Calculated properties

- Ba3OTe2 in P-3m1: MS0 m_e* 0.43 mₑ
- V2WMo2 intermetallic in R-3m: HSE calculated band gap 0.00 eV
- ScMn2Si2 in I4/mmm: r²SCAN (remark: doubtful; without LO-TO splitting) highest phonon wavenumber at q = 0 (without LO–TO splitting) 432 cm⁻¹
- GaAl3BAs5 in R3m, -1.5% biaxial strain in the (0001) plane: PET-OMat-S (machine-learned potential) (remark: without LO-TO splitting) highest phonon wavenumber at q = 0 (without LO–TO splitting) 625 cm⁻¹
- TiMo5 in P2/m: HSE volume per atom 15.4 Å³/atom
- ordered AlP0.75As0.25 in P3m1: GFN1-xTB (tight binding) compression modulus 69 GPa
- Cu2ZrSe3 (copper zirconium selenide) in C2/m: PET-OMat-S (machine-learned potential) modulus of rigidity (Hill average) 21.10 GPa, polycrystalline Young's modulus (Hill) 54.93 GPa, Voigt-Reuss-Hill Poisson ratio ν_VRH 0.302, longitudinal sound velocity v_l (polycrystalline) 3.562 km/s, transverse acoustic velocity v_T in polycrystalline form 1.898 km/s, Debye temperature Θ_D from the average sound velocity 227.0 K
- PdAl4Si in P4/mmm: r²SCAN formation energy -0.32 eV per atom